Simulation summary

cadmium indate (CdIn2O4) in I4_1/amd, C_O defect, 1 in 16 by r2SCAN -> total spin moment per cell 1.999 Bohr magnetons, maximum atom-resolved spin moment 0.735 Bohr magnetons
Sc4SeS3 in P63/mmc, neutral S vacancy (site 2 of 2), 48-atom cell, from the pure elements by r²SCAN+SOC (remark: doubtful: it includes the strain energy of another functional's geometry) -> formation energy E_f 4.7 eV
α-cristobalite silica in P4_12_12, Fe_Si defect, 12.5% Fe by PBEsol -> total spin moment per cell 4 Bohr magnetons, maximum atom-resolved spin moment 2.856 Bohr magnetons
Tl2ScKI6 in R3 by HSE06 -> calculated widest gap in the density of states around EF 3.383 eV, calculated ε(lowest unoccupied) − ε(highest occupied) 3.383 eV
BiLi2RbCl6 in R-3, (11-20) surface plane, 9.9 Å film by HSE06 -> mean nearest-neighbour distance 2.529 Å, extent of the slab's atomic coordinates along the surface normal 8.740 Å, smallest interatomic separation 2.249 Å
Pd5Te in C2/m, (010) surface, 4.0 Å film by HSE06 (remark: doubtful) -> density of states within about 0.2 eV of the Fermi energy 0.490 states/eV per atom
Ta2S, Cl_S defect in a sheet, 1 in 8 by optB88-vdW (remark: doubtful) -> workfunction 4.8 eV
IrGe2 in Fm-3m, neutral V_Ir defect, 24-atom cell, Ge-rich by LAK (remark: doubtful: it includes the strain energy of another functional's geometry) -> formation energy E_f 1.4 eV